Q: What does r2SCAN+U give for monoclinic CFeKO$_4$ in P2$_1$/c, #14?
A: The net magnetic moment is 0.00 μB/atom.

Task: estimate the r2SCAN+U+rVV10 result for Sr3Co2O5Cl2 in Imm2.
Answer: net magnetic moment 0.00 μB/atom

Q: What does r²SCAN give for monoclinic Ni$_2$SiTa in P2$_1$, #4?
A: The net magnetic moment is 0.00 μB/atom.

Q: What does r²SCAN give for monoclinic Mo$_2$O$_5$Zr in C2/c, #15?
A: The net magnetic moment is 0.00 μB/atom.

Task: estimate the r2SCAN+rVV10 result for trigonal Te$_4$TiZn$_2$ in P$\bar{3}$m1, #164 (remark: the magnetic order is undecided).
Answer: net magnetic moment 0.00 μB/atom

Task: estimate the r²SCAN result for Cu2SiO4 in I41/a.
Answer: net magnetic moment 0.00 μB/atom

Task: estimate the r²SCAN result for orthorhombic CuMoRh$_2$ in Pmc2$_1$, #26.
Answer: net magnetic moment 0.00 μB/atom

Task: estimate the r²SCAN result for MnFe2Pd in Pmma.
Answer: net magnetic moment 2.52 μB/atom

Task: estimate the HSEsol result for tetragonal barium trisulfide (BaS$_3$) in P4bm, #100.
Answer: net magnetic moment 0.00 μB/atom

Task: estimate the r²SCAN result for orthorhombic BaCu$_4$O$_8$SrY in Amm2, #38.
Answer: net magnetic moment 0.00 μB/atom

Q: What does r2SCAN+rVV10 give for monoclinic MoO$_7$Zr$_2$ in P2$_1$, #4?
A: The net magnetic moment is 0.00 μB/atom.

Task: estimate the r²SCAN result for VMoC in I41md.
Answer: net magnetic moment 0.00 μB/atom

Task: estimate the r2SCAN+rVV10 result for rhombohedral Bi$_3$InTe$_6$ in R3m, #160.
Answer: net magnetic moment 0.00 μB/atom

Task: estimate the r²SCAN result for orthorhombic Ba$_3$P$_3$Ru in Pnma, #62.
Answer: net magnetic moment 0.00 μB/atom

Q: What does r²SCAN give for orthorhombic AlMnSi$_2$ in Cmmm, #65?
A: The net magnetic moment is 0.34 μB/atom.

Task: estimate the r2SCAN+U+rVV10 result for PbTiO3 in R-3.
Answer: net magnetic moment 0.00 μB/atom

Task: estimate the r2SCAN+U result for monoclinic Cl$_7$Fe$_2$Fr in C2/m, #12.
Answer: net magnetic moment 0.00 μB/atom

Q: What does r²SCAN give for tetragonal N$_4$Nb$_2$Ni in P4$_1$22, #91?
A: The net magnetic moment is 0.00 μB/atom.

Q: What does r²SCAN give for tetragonal Ge$_2$Hf$_2$ScTi in P$\bar{4}$m2, #115?
A: The net magnetic moment is 0.00 μB/atom.

Q: What does r2SCAN+U give for CuCd3Os4O14 in C2?
A: The net magnetic moment is 0.00 μB/atom.

Q: What does r2SCAN+rVV10 give for LaHf3As4 in Pmmn?
A: The net magnetic moment is 0.00 μB/atom.

Q: What does r²SCAN give for PtSi3 in P4/mbm?
A: The net magnetic moment is 0.00 μB/atom.

Task: estimate the HSE result for rhombohedral LaLiO$_6$Tc$_2$ in R3, #146.
Answer: net magnetic moment 0.00 μB/atom

Q: What does r2SCAN+U give for monoclinic O$_6$Ru$_2$V in Pc, #7 (remark: the magnetic order is undecided)?
A: The net magnetic moment is 0.05 μB/atom.